Computed values

We ran PBEsol on r²SCAN+rVV10 geometries on free-standing HfO<sub>2</sub>(111) (rhombohedral R3 parent phase, thickness of 5 cation layers) (Miller indices referred to the 5.1 × 5.1 × 5.1 Å cell, 1 HF per face per 44 Å² surface cell, face labels follow the polarization of the film as cut) (remark: not checked against measurements; the film left that phase as it relaxed, and what it became depends on the search; sensitive to the arrangement of H) and found that its E<sub>vac</sub> at the face with positive polarisation charge referenced to E<sub>vac</sub> at the face with negative polarisation charge is 0.00 eV.
When a free-standing (101) film of 10 cation layers cut from polar orthorhombic (Pca21) Hf0.5Zr0.5O2 (polar axis c, Hf and Zr in alternate planes, bare) is calculated with LDA on r²SCAN+rVV10 geometries (remark: not checked against measurements; it may have no barrier to the lower form; only metastable), the E<sub>vac</sub> at the face with positive polarisation charge referenced to E<sub>vac</sub> at the face with negative polarisation charge is -2.54 eV.